First-principles data

β-Ga2O3 [C2/m], vacancy of Ga next to interstitial H, on the Ga site with 4 O neighbours at a mean 1.84 Å, net spin 1 μB at charge -1 and 0 μB at charge -2, in a metastable form at charge -2
functional: HISS
remark: the host also self-traps holes; such barriers missed their lab check, and real ones can be far lower
Marcus capture barrier (hole capture at charge -2): 0.40 eV

diamond cubic Si [Fd-3m], Au on Si's site next to interstitial C, net spin 1 μB at charge 0 and 0 μB at charge -1
functional: r2SCAN
remark: the spin is unsure; the same atoms are lower as another defect; may be a broken-symmetry spin state; such barriers missed their lab check, and real ones can be far lower
Marcus capture barrier (electron capture at charge 0): 0.39 eV

alpha-quartz silicon dioxide, V(O)–Mg(Si) complex, total magnetic moment 0 μB for q = +2 and 1 μB for q = +1, metastable configuration at q = +1
functional: HISS
remark: it has rearranged away from the named sites; a lower electronic state was found; an unsure charge correction; the carrier changes its orbital on the way; one vibration describes it poorly; such barriers missed their lab check, and real ones can be far lower
Marcus capture barrier (electron capture at charge +2): 0.15 eV
classical capture barrier from the configuration-coordinate curves (hole capture at charge +1): 0.58 eV
Marcus capture barrier (hole capture at charge +1): 0.29 eV

ordered Hf0.5Zr0.5O2 [Pc], point defect N(i), net magnetization 0 μB (q = -1), 1 μB (q = -2)
functional: r2SCAN
remark: one charge is never the lowest (negative U); the host also self-traps holes; from an extrapolated curve; such barriers missed their lab check, and real ones can be far lower
Marcus capture barrier (hole capture at charge -2): 0.02 eV

4H-carborundum, V(Si)–S(C) complex, on a hexagonal Si lattice site and a quasi-cubic C lattice site, total spin moment 1 μB in the +1 charge state and 2 μB in the 0 charge state
functional: DD-r²SCAN
remark: the spin is unsure; may be a broken-symmetry spin state; other motions may carry the capture; such barriers missed their lab check, and real ones can be far lower
Marcus capture barrier (electron capture at charge +1): 1.72 eV

gallium(III) arsenide, point defect O(As), net magnetization 1 μB (q = 0), 0 μB (q = -1)
functional: DD-r²SCAN
remark: one charge is never the lowest (negative U); one vibration describes it poorly; the carrier changes its orbital on the way; from an extrapolated curve; such barriers missed their lab check, and real ones can be far lower
Marcus capture barrier (electron capture at charge 0): 0.03 eV
classical capture barrier from the configuration-coordinate curves (hole capture at charge -1): 0.00 eV
Marcus capture barrier (hole capture at charge -1): 0.01 eV

zinc(II) selenide, point defect Ge(Zn), net magnetization 1 μB (q = +1), 0 μB (q = 0)
functional: HISS
remark: such barriers missed their lab check, and real ones can be far lower
Marcus capture barrier (electron capture at charge +1): 0.37 eV
classical capture barrier from the configuration-coordinate curves (hole capture at charge 0): 0.90 eV
Marcus capture barrier (hole capture at charge 0): 0.55 eV

corundum (aluminium oxide), point defect Ni(Al), net magnetization 1 μB (q = 0), 2 μB (q = -1)
functional: DD-r²SCAN
remark: a lower electronic state was found; such barriers missed their lab check, and real ones can be far lower
Marcus capture barrier (hole capture at charge -1): 0.26 eV

germanium, Bi(Ge)–As(Ge) complex, net magnetization 0 μB (q = +2), 1 μB (q = +1)
functional: DD-r²SCAN
remark: one charge is never the lowest (negative U); the pair isn't bound at some charges; from an extrapolated curve; such barriers missed their lab check, and real ones can be far lower
Marcus capture barrier (electron capture at charge +2): 0.19 eV
Marcus capture barrier (hole capture at charge +1): 0.13 eV

monoclinic zirconium oxide [P21/c], point defect C(O), O site with 3 Zr ligands, mean bond length 2.09 Å, net spin moment 0 μB when the charge is +6 and 1 μB when it is +5
functional: r2SCAN
remark: it has rearranged away from the named sites; one charge is never the lowest (negative U); an unsure charge correction; the host also self-traps holes; from an extrapolated curve; such barriers missed their lab check, and real ones can be far lower
Marcus capture barrier (hole capture at charge +5): 0.03 eV

wurtzite AlN [P63mc], C on N's site next to a vacancy of Al, net spin 0 μB at charge +2 and 1 μB at charge +1
functional: DD-r²SCAN
remark: it has rearranged away from the named sites; the same atoms are lower as another defect; one charge is never the lowest (negative U); an unsure charge correction; other motions may carry the capture; such barriers missed their lab check, and real ones can be far lower
Marcus capture barrier (electron capture at charge +2): 1.00 eV

magnesia, point defect C(O), net magnetization 1 μB (q = -1), 0 μB (q = -2)
functional: DD-r²SCAN
remark: from an extrapolated curve; such barriers missed their lab check, and real ones can be far lower
Marcus capture barrier (electron capture at charge -1): 0.32 eV

bixbyite indium sesquioxide, point defect C(O), total magnetic moment 1 μB for q = +5 and 0 μB for q = +4, metastable configuration at q = +4
functional: r2SCAN
remark: it has rearranged away from the named sites; one charge is never the lowest (negative U); the same atoms are lower as another defect; an unsure charge correction; from an extrapolated curve; such barriers missed their lab check, and real ones can be far lower
Marcus capture barrier (electron capture at charge +5): 0.11 eV

bixbyite yttrium(III) oxide, point defect Ni(Y), Y site in a shell of 6 O, mean radius 2.28 Å, charge states -1 and -2 with net moments of 2 μB and 1 μB respectively, the -2 state being metastable
functional: HSE06
remark: a real capture probably passes through an excited state; one vibration describes it poorly; from an extrapolated curve; such barriers missed their lab check, and real ones can be far lower
Marcus capture barrier (electron capture at charge -1): 0.12 eV

monoclinic indium gallium zinc oxide [P2/m], O(i)–Al(Ga) complex, ordered cation arrangement, net magnetization 0 μB (q = +2), 1 μB (q = +1)
functional: DD-r²SCAN
remark: one vibration describes it poorly; the carrier changes its orbital on the way; from an extrapolated curve; such barriers missed their lab check, and real ones can be far lower
Marcus capture barrier (electron capture at charge +2): 0.01 eV
Marcus capture barrier (hole capture at charge +1): 0.54 eV

rutile GeO2 [P42/mnm], Mo on Ge's site, net spin 2 μB at charge 0 and 3 μB at charge -1
functional: r2SCAN
remark: one charge would lose its carrier to a band; from an extrapolated curve; such barriers missed their lab check, and real ones can be far lower
Marcus capture barrier (electron capture at charge 0): 0.47 eV
Marcus capture barrier (hole capture at charge -1): 1.70 eV

gallium(III) nitride, V(Ga)–Be(Ga) complex, net magnetization 2 μB (q = 0), 3 μB (q = -1)
functional: HSE06
remark: the same atoms are lower as another defect; may be a broken-symmetry spin state; the spin is unsure; the carrier's state changes on the way, so the curve is extrapolated; the carrier changes its orbital on the way; such barriers missed their lab check, and real ones can be far lower
Marcus capture barrier (electron capture at charge 0): 1.40 eV

zinc blende Si0.5Ge0.5, V(Si)–B(Si) complex, atomically ordered alloy, net magnetization 1 μB/cell (q = 0), 2 μB/cell (q = -1)
functional: r2SCAN
remark: the spin is unsure; the carrier changes its orbital on the way; such barriers missed their lab check, and real ones can be far lower
Marcus capture barrier (electron capture at charge 0): 1.23 eV
Marcus capture barrier (hole capture at charge -1): 0.19 eV

monoclinic hafnium dioxide, V(O)–C(O) complex, first O site 3-coordinate by Hf, mean 2.08 Å, second O site 3-coordinate by Hf, mean 2.08 Å, spin-only moments 1 μB (charge +3) and 0 μB (charge +2), charge +2 in a higher-lying local minimum
functional: HISS
remark: it has rearranged away from the named sites; one charge is never the lowest (negative U); the host also self-traps holes; such barriers missed their lab check, and real ones can be far lower
Marcus capture barrier (hole capture at charge +2): 1.07 eV

cubic boron monoarsenide [F-43m], point defect H(i), net magnetization 0 μB (q = +1), 1 μB (q = 0)
functional: HISS
remark: such barriers missed their lab check, and real ones can be far lower
Marcus capture barrier (electron capture at charge +1): 0.95 eV
classical capture barrier from the configuration-coordinate curves (hole capture at charge 0): 0.89 eV
Marcus capture barrier (hole capture at charge 0): 0.24 eV